## orthorhombic SnTe (Cmcm, #63)
r²SCAN+rVV10 results
Sn 5s electron count per atom (filled states): 1.9
centroid of the occupied Sn 5s PDOS (E$_{F}$ = 0): -6.40 eV
Sn 5p electron count per atom (filled states): 2.0
Te 5s electron count per atom (filled states): 1.8
centroid of the occupied Te 5s PDOS (E$_{F}$ = 0): -11.37 eV
Te 5p electron count per atom (filled states): 4.3

## Pd4Zn8In (Pmm2)
r2SCAN results
Pd 4d electron count per atom (filled states): 9.5
centroid of the occupied Pd 4d PDOS (E$_{F}$ = 0): -3.40 eV
Zn 3d electron count per atom (filled states): 10
centroid of the occupied Zn 3d PDOS (E$_{F}$ = 0): -7.73 eV
In 5s electron count per atom (filled states): 1.3
centroid of the occupied In 5s PDOS (E$_{F}$ = 0): -5.97 eV

## FeAlSb6 (C2/m)
r²SCAN+rVV10 results
Fe 3d electron count per atom (filled states): 7.0
centroid of the occupied Fe 3d PDOS (E$_{F}$ = 0): -1.82 eV
Al 3p electron count per atom (filled states): 2.2
Sb 5s electron count per atom (filled states): 1.7
centroid of the occupied Sb 5s PDOS (E$_{F}$ = 0): -9.30 eV
Sb 5p electron count per atom (filled states): 3.3

## Rb4PdSbCl12 (P4/mmm)
r²SCAN+rVV10 results
Sb 5p electron count per atom (filled states): 2.1
Cl 3p electron count per atom (filled states): 5.5
centroid of the occupied Cl 3p PDOS (E$_{F}$ = 0): -3.12 eV